With r2SCAN meta-GGA, we obtain for neutral Va$_\text{Nb}$ (next to 4 As and 2 P) in Ta$_3$Nb$_5$As$_3$P$_5$ in Cm, No. 8 (32-atom cell) an electronic density of states near the Fermi level (within about 0.4 eV) of 0.398 states/eV per atom.